Computed values

face-centered cubic Au, under 12 GPa pressure
functional: PBE+D3(BJ)
computed energy gap: 0.0 eV
observed: Au (Fm-3m) at ambient pressure: band gap 0 eV (a metal, no gap)